Calculated properties

r²SCAN predicts that N_O in a stack of (010)-oriented m-HfO$_2$ between (001)-oriented TiN electrodes (2.1 Å from the electrode's outer plane at interface 1, at a site bonded to 3 Hf + 1 Ti, 9.4×10¹³ per cm²) (remark: one site in one model; includes another atom's leaving its site; includes a wider rearrangement of the stack; not checked against measurements) has a formation energy at the Fermi energy of the electrode, using N$_2$ and O$_2$ molecules as chemical potential references of 1.63 eV.
LAK gives an N vacancy in a stack of amorphous Ta$_2$O$_5$ sandwiched between TiN(001) electrodes, with an excess of 5.2 O per nm² (4.3 Å inside the electrode from interface 1, at a site bonded to 6 Ti, 8.6×10¹³ per cm²) (remark: one site in one model; not checked against measurements) an E$_f$ at the electrode's E$_F$ (N$_2$ molecule reference) of 2.97 eV.
HSE gives Mo on Hf's site in a stack of monoclinic HfO2(010) between Mo(110) electrodes (2.2 Å from the electrode's outer plane at interface 1, at a site bonded to 1 Mo + 5 O, 9.4×10¹³ per cm²) (remark: one site in one model; includes a wider rearrangement of the stack; a hybrid's energy for a metal is a doubtful reference; not checked against measurements) a formation energy at the electrode's Fermi level (against bcc Mo and hcp Hf) of 3.87 eV.
HSE predicts that substitutional N at the O site in an amorphous SiO$_2$ stack between Ru(0001) electrodes with 1.1 extra O/nm² (6.9 Å from the electrode's outer plane at interface 1, in the amorphous SiO2, at a site bonded to 2 Si, 10.5×10¹³ per cm²) (remark: one site in one model; includes a false magnetism of the electrode; far spins add noise; not checked against measurements) has a formation energy at the Fermi energy of the electrode, using N$_2$ and O$_2$ molecules as chemical potential references of 5.22 eV.
r²SCAN gives La on Mo's site in a stack of amorphous Al2O3 between Mo(110) electrodes (0.8 Å from the electrode's outer plane at interface 1, at a site bonded to 3 Al + 10 Mo, 8.9×10¹³ per cm²) (remark: one site in one model; includes a wider rearrangement of the stack; not checked against measurements) a formation energy at the electrode's Fermi level (against double hcp La and bcc Mo) of 0.42 eV.
HSE predicts that V_O in TiN(001)/m-ZrO$_2$(010)/TiN(001) with 5.5×10¹⁴ cm⁻² extra O (4.2 Å from the electrode's outer plane at interface 2, in the monoclinic ZrO2, at a site bonded to 3 Zr, 9.2×10¹³ per cm²) (remark: one site in one model; not checked against measurements) has an E$_f$ at the electrode's E$_F$ (O$_2$ molecule reference) of 4.32 eV, an energy change for transferring the O from this site into the electrode in place of an inner N, which shifts towards or into the interface (negative when favourable) of 3.40 eV, an oxygen scavenging energy of this site, with the O filling an existing N vacancy of the electrode (negative = favorable) of -0.13 eV and an energy to move O from this site to the nearer interface (negative if favorable) of 2.72 eV.
LAK predicts that N_O in a stack of (001)-oriented m-HfO$_2$ between (001)-oriented TaN electrodes (2.1 Å from the electrode's outer plane at interface 1, at a site bonded to 2 Hf + 1 Ta, 7.5×10¹³ per cm²) (remark: one site in one model; includes a wider rearrangement of the stack; not checked against measurements) has a formation energy at the Fermi energy of the electrode, using N$_2$ and O$_2$ molecules as chemical potential references of 2.58 eV.
GGA-PBEsol predicts that La on Zr's site in a stack of orthorhombic Hf0.5Zr0.5O2 between W(001) electrodes with 6.0 more O per nm² (2.7 Å from the electrode's outer plane at interface 1, at a site bonded to 7 O, 7.5×10¹³ per cm²) (remark: one site in one model; includes a wider rearrangement of the stack; not checked against measurements) has an energy to form the defect with electrons exchanged at the electrode Fermi level and atoms with dhcp lanthanum and hcp zirconium of -0.98 eV.
GGA-PBEsol predicts that interstitial F in a stack of amorphous SiO2 between Mo(110) electrodes with 1.8 more O per nm² (1.7 Å from the electrode's outer plane at interface 1, 8.9×10¹³ per cm²) (remark: one site in one model; includes a wider rearrangement of the stack; not checked against measurements) has an E$_f$ at the electrode's E$_F$ (F$_2$ molecule reference) of -4.02 eV.
r²SCAN gives H on O's site in a stack of amorphous HfO2 between Ru(0001) electrodes (1.0 Å from the electrode's outer plane at interface 1, at a site bonded to 3 Hf + 1 Ru, 10.5×10¹³ per cm²) (remark: one site in one model; the defect moves or rebonds away from this site; not checked against measurements) a formation energy at the Fermi energy of the electrode, using H$_2$ and O$_2$ molecules as chemical potential references of 3.49 eV.
HSE predicts that F_O in a stack of (001)-oriented m-HfO$_2$ between (001)-oriented TaC electrodes (8.9 Å from the electrode's outer plane at interface 1, in the monoclinic HfO2, at a site bonded to 3 Hf, 7.5×10¹³ per cm²) (remark: one site in one model; not checked against measurements) has a formation energy at the Fermi energy of the electrode, using F$_2$ and O$_2$ molecules as chemical potential references of 1.04 eV.
LAK predicts that F in place of O in the a-HfO$_2$ stack between Ti$_3$AlC(001) electrodes (8.6 Å from the electrode's outer plane at interface 1, in the amorphous HfO2, at a site bonded to 3 Hf, 7.2×10¹³ per cm²) (remark: one site in one model; includes a wider rearrangement of the stack; far spins add noise; not checked against measurements) has a formation energy at the Fermi energy of the electrode, using F$_2$ and O$_2$ molecules as chemical potential references of 0.36 eV.
LAK gives an O vacancy in a stack of monoclinic HfO2(010) between W(110) electrodes (1.3 Å from the electrode's outer plane at interface 2, at a site bonded to 1 Hf + 3 W, 9.4×10¹³ per cm²) (remark: one site in one model; includes a wider rearrangement of the stack; not checked against measurements) an E$_f$ at the electrode's E$_F$ (O$_2$ molecule reference) of 4.44 eV, a ΔE$_{scav}$ for O from this site to an interstitial position in the bulk-like part of the electrode (< 0 favourable) of 5.24 eV and an energy to move O from this site to the nearer interface (negative if favorable) of 0.16 eV.
r²SCAN gives H interstitial in an W(110)-electroded amorphous Al$_2$O$_3$ stack (1.1 Å from the electrode's outer plane at interface 1, 8.8×10¹³ per cm²) (remark: one site in one model; not checked against measurements) an E$_f$ at the electrode's E$_F$ (H$_2$ molecule reference) of -0.76 eV.
LAK gives interstitial O in a stack of amorphous HfO2 and amorphous SiO2 between TiN(001) electrodes with 1.7 more O per nm² (3.2 Å inside the electrode from interface 1 (with the amorphous HfO2), 8.6×10¹³ per cm²) (remark: one site in one model; not checked against measurements) an E$_f$ at the electrode's E$_F$ (O$_2$ molecule reference) of 1.74 eV.